DFT results

PBEsol run on rhombohedral scandium indium aluminum nitride Sc₂InAl₂N₅ (R3̄m, #166), point defect Mg_Sc, with 25% magnesium (remark: doubtful) finished: net spin moment of the cell = 0.231 μB, largest spin moment on one atom = 0.091 μB
PBEsol run on rhombohedral Hg1 Se1 Te1 Zn1 (R3m, #160), point defect Bi_Te, on 1 of 7 sublattice sites (remark: doubtful) finished: net spin moment of the cell = 0.203 μB, largest spin moment on one atom = 0.036 μB